Calculated properties

| crystal | case | functional | remark | ΔBE(Hf 4f7/2) vs. the substrate peak [eV] |
|---|---|---|---|---|
| F/a-HfO2 at 6.7 F atoms nm⁻² | surface Hf atom (bonded to 4 O and 2 F, and to O of the adsorbate; 3.4 Å below the adsorbate-free surface's top heavy atom) beside reacted MoO2Cl2 (split into ClMoO2 (on Hf and O) and Cl (on Hf)), at a coverage of 0.84/nm² | PBEsol ΔSCF on r²SCAN+rVV10 geometries | its lab check passed, but had no case like this; one small patch, and a learned potential made the glass; the surface is metastable, as it has a lower form; other products may be lower; less sure for a transition metal in a compound | 0.78 |